Simulation summary

formula  symmetry  method  remark  largest atomic magnetic moment [Bohr magnetons]  spontaneous magnetization [T]  lowest energy among non-FM spin configurations, referenced to FM [meV per magnetic atom]
Sr8Ca7CrO16  Cm, no. 8  r2SCAN0  the magnetic order is undecided  3.31  0.10  -1
GdTa7O19  P-6c2  r2SCAN  the magnetic order is undecided  6.90  0.24  0.0